Computed values

A surface O atom (bonded to 3 Ti, and to Al of the adsorbate; level with the adsorbate-free surface's top heavy atom) beside reacted AlMe2(OiPr) (turned into C5H14AlO (with H from the slab, on O)) on TiN(111), with a full layer of O in the places of the next N, and H on one O in three (coverage 1.08 per nm²) was studied in r²SCAN+rVV10 (remark: an idealized termination; other products may be lower), where its minimum bond distance r_min(O–Ti) equals 2.09 Å, its maximum O–Ti bond length equals 2.12 Å and its length of the O-Al bond to the adsorbed species equals 1.82 Å.